At the PBEsol against the same mixture level, ScIr$_{3}$B (Pm$\bar{3}$m) (compare: mixture) shows an E(compound) − E(competing-phase mixture) in PBEsol of 93 meV per atom. At the PBEsol against the same mixture level, ScTiPt$_{2}$ (Fm$\bar{3}$m) (compare: mixture) shows an E(compound) − E(competing-phase mixture) in PBEsol of 119 meV per atom. At the PBEsol against the same mixture level, RuCu$_{4}$Al$_{7}$ (R$\bar{3}$m) (compare: mixture) shows an E(compound) − E(competing-phase mixture) in PBEsol of 42 meV per atom. According to PBEsol against the same mixture, Li2PbSn2 (Cmmm) (compare: mixture) has an E(compound) − E(competing-phase mixture) in PBEsol of 44 meV per atom. According to PBEsol against the same mixture, BaCu (P6$_{3}$/mmc) (compare: mixture) has an E(compound) − E(competing-phase mixture) in PBEsol of -31 meV per atom. At the PBEsol against the same mixture level, Hf$_{2}$PdH$_{2}$ (I4/mmm) (compare: mixture) shows an E(compound) − E(competing-phase mixture) in PBEsol of 26 meV per atom.